DFT results

TaN(001)/monoclinic HfO$_{2}$(001)/TaN(001), O vacancy (1.9 Å into the monoclinic HfO2(001) from the electrode's outer plane; nearest its centre are N at 0.8 Å, Hf at 1.5 Å and Ta at 2.1 Å) in a stack; PBEsol on r2SCAN geometries (remark: atoms' shifts narrowly missed their lab check; one small model of the interface; the stack has a lower, rebuilt form; atoms move off their sites); change in initial-state Ta 4f binding energy caused by the defect at one atom 3.2 Å from its centre -0.05 eV; change in initial-state N 1s binding energy caused by the defect at one atom 3.3 Å from its centre -0.42 eV; change in initial-state O 1s binding energy caused by the defect at one atom 3.4 Å from its centre -0.14 eV; change in initial-state Hf 4f binding energy caused by the defect at one atom 3.7 Å from its centre -0.08 eV; change in initial-state O 1s binding energy caused by the defect at one atom 3.7 Å from its centre 0.03 eV